{"compound": "SbAs", "space_group": "#44", "method": "revTPSS", "remark": "doubtful: it includes the strain energy of another functional's geometry", "mixing energy relative to Sb and As in the Imma structure [meV atom⁻¹]": -22.94}